Computed values

When BaCu2SiSe4 in I222, orthorhombic is calculated with r²SCAN+rVV10, the average QTAIM charge of Ba is 1.49 e, the average QTAIM charge of Cu is 0.33 e, the average QTAIM charge of Si is 2.20 e and the average QTAIM charge of Se is -1.09 e.
When Sr2Pd4SnSb3 in P-4m2, tetragonal is calculated with DFT (r2SCAN), the average QTAIM charge of Sr is 1.43 e, the average QTAIM charge of Pd is -0.70 e, the average QTAIM charge of Sn is 0.25 e and the average QTAIM charge of Sb is -0.11 e.
We ran r²SCAN+rVV10 on Hg3InAsSCl4 in P63mc, hexagonal and found that its average QTAIM charge of Hg is 0.37 e, its average QTAIM charge of In is 1.67 e, its average QTAIM charge of As is 0.19 e, its average QTAIM charge of S is -0.49 e and its average QTAIM charge of Cl is -0.62 e.
When Ba3SrAs2N in Immm is calculated with r²SCAN+rVV10, the average QTAIM charge of Ba is 1.30 e, the average QTAIM charge of Sr is 1.40 e, the average QTAIM charge of As is -1.85 e and the average QTAIM charge of N is -1.59 e.
When Ca2CuGa7 in P4mm, tetragonal is calculated with DFT (r2SCAN), the average QTAIM charge of Ca is 1.39 e, the average QTAIM charge of Cu is -0.57 e and the average QTAIM charge of Ga is -0.32 e.
When In2SnSiP4 in Fmm2 is calculated with DFT (r2SCAN), the average QTAIM charge of In is 0.96 e, the average QTAIM charge of Sn is 0.76 e, the average QTAIM charge of Si is 2.04 e and the average QTAIM charge of P is -1.18 e.
We ran r²SCAN+rVV10 on C6H10Br4FeN2 in P21/m, monoclinic and found that its average QTAIM charge of N is -1.31 e, its average QTAIM charge of H is 0.16 e, its average QTAIM charge of Fe is 1.30 e, its average QTAIM charge of C is 0.33 e and its average QTAIM charge of Br is -0.57 e.
When RbNaAgSb in P21/m, monoclinic is calculated with r²SCAN+rVV10, the average QTAIM charge of Rb is 0.72 e, the average QTAIM charge of Na is 0.80 e, the average QTAIM charge of Ag is -0.29 e and the average QTAIM charge of Sb is -1.24 e.
We ran DFT (r2SCAN) on Ba2Pd12Si7 in P-6, hexagonal and found that its average QTAIM charge of Ba is 1.20 e, its average QTAIM charge of Pd is -0.49 e and its average QTAIM charge of Si is 0.50 e.
We ran DFT (r2SCAN) on Mg6Ag5Au in Cmmm and found that its average QTAIM charge of Mg is 1.56 e, its average QTAIM charge of Ag is -1.45 e and its average QTAIM charge of Au is -2.15 e.
We ran r²SCAN+U+rVV10 on FeIrCl6 in P-31c, trigonal and found that its average QTAIM charge of Fe is 1.65 e, its average QTAIM charge of Ir is 1.06 e and its average QTAIM charge of Cl is -0.45 e.
We ran DFT (r2SCAN) on TaCrSi in Pnma, orthorhombic and found that its average QTAIM charge of Ta is 1.00 e, its average QTAIM charge of Cr is 0.41 e and its average QTAIM charge of Si is -1.40 e.
When Tm3U2O10 in C2/m, monoclinic is calculated with r²SCAN+U, the average QTAIM charge of Tm is 2.25 e, the average QTAIM charge of U is 2.94 e and the average QTAIM charge of O is -1.26 e.
When BaCu6Si2 in P4/mmm, tetragonal is calculated with DFT (r2SCAN), the average QTAIM charge of Ba is 1.30 e, the average QTAIM charge of Cu is -0.10 e and the average QTAIM charge of Si is -0.35 e.
When LaBi2Cu2O4S2 in I4/mmm, tetragonal is calculated with r²SCAN+rVV10, the average QTAIM charge of La is 2.18 e, the average QTAIM charge of Bi is 1.85 e, the average QTAIM charge of Cu is 0.57 e, the average QTAIM charge of O is -1.30 e and the average QTAIM charge of S is -0.91 e.
When Na3Sc3RuO8 in R-3m, rhombohedral is calculated with DFT (r2SCAN), the average QTAIM charge of Na is 0.87 e, the average QTAIM charge of Sc is 2.06 e, the average QTAIM charge of Ru is 1.75 e and the average QTAIM charge of O is -1.32 e.
We ran DFT (r2SCAN) on CaPd4As2 in P42/mnm and found that its average QTAIM charge of Ca is 1.45 e, its average QTAIM charge of Pd is -0.23 e and its average QTAIM charge of As is -0.27 e.
We ran DFT (r2SCAN) on CaAgSeF in P4/nmm, tetragonal and found that its average QTAIM charge of Ag is 0.25 e, its average QTAIM charge of Ca is 1.62 e, its average QTAIM charge of Se is -1.01 e and its average QTAIM charge of F is -0.86 e.
When PrSeF in P4/nmm, tetragonal is calculated with DFT (r2SCAN), the average QTAIM charge of Pr is 2.09 e, the average QTAIM charge of Se is -1.23 e and the average QTAIM charge of F is -0.86 e.
When Hg3SiO2F6 in P-3m1, trigonal is calculated with r²SCAN+rVV10, the average QTAIM charge of Hg is 1.17 e, the average QTAIM charge of Si is 3.41 e, the average QTAIM charge of O is -0.90 e and the average QTAIM charge of F is -0.85 e.
When Ba2YTiO6 in Fm-3m is calculated with DFT (r2SCAN), the average QTAIM charge of Ba is 1.58 e, the average QTAIM charge of Y is 2.18 e, the average QTAIM charge of Ti is 2.36 e and the average QTAIM charge of O is -1.28 e.
When KAu4In2 in I4/mcm is calculated with DFT (r2SCAN), the average QTAIM charge of K is 0.77 e, the average QTAIM charge of Au is -0.56 e and the average QTAIM charge of In is 0.74 e.
We ran DFT (r2SCAN) on FeNi4Cu in Pmmm and found that its average QTAIM charge of Fe is 0.42 e, its average QTAIM charge of Ni is -0.11 e and its average QTAIM charge of Cu is 0.01 e.
We ran DFT (r2SCAN) on ErScO2Te in P21/m, monoclinic and found that its average QTAIM charge of Er is 2.07 e, its average QTAIM charge of Sc is 2.01 e, its average QTAIM charge of O is -1.39 e and its average QTAIM charge of Te is -1.29 e.
We ran DFT (r2SCAN) on Zr2Co3Al in P63/mmc, hexagonal and found that its average QTAIM charge of Zr is 1.35 e, its average QTAIM charge of Co is -1.31 e and its average QTAIM charge of Al is 1.23 e.
When C6H10N2Na2O10S2Zn in P21/c is calculated with r²SCAN+rVV10, the average QTAIM charge of S is 3.35 e.
We ran DFT (r2SCAN) on YPd4Sn in C2/m, monoclinic and found that its average QTAIM charge of Y is 1.72 e, its average QTAIM charge of Pd is -0.56 e and its average QTAIM charge of Sn is 0.51 e.
When MgPd15Bi4 in P4/mmm, tetragonal is calculated with DFT (r2SCAN), the average QTAIM charge of Mg is 1.61 e, the average QTAIM charge of Pd is -0.29 e and the average QTAIM charge of Bi is 0.68 e.
When C15H10F5NO in Cc, monoclinic is calculated with r²SCAN+rVV10, the average QTAIM charge of C is 0.34 e, the average QTAIM charge of H is 0.09 e, the average QTAIM charge of O is -1.23 e, the average QTAIM charge of N is -1.33 e and the average QTAIM charge of F is -0.67 e.
When La3Pd2In9 in Immm is calculated with DFT (r2SCAN), the average QTAIM charge of La is 1.40 e, the average QTAIM charge of Pd is -0.85 e and the average QTAIM charge of In is -0.28 e.
When Cs2Pt(CN)4 in Imma is calculated with DFT (r2SCAN), the average QTAIM charge of Cs is 0.91 e, the average QTAIM charge of Pt is 0.63 e, the average QTAIM charge of C is 0.85 e and the average QTAIM charge of N is -1.46 e.
We ran r²SCAN+rVV10 on C3H7N3O5 in C2/c, monoclinic and found that its average QTAIM charge of C is 2.04 e, its average QTAIM charge of H is 0.60 e, its average QTAIM charge of O is -1.25 e and its average QTAIM charge of N is -1.35 e.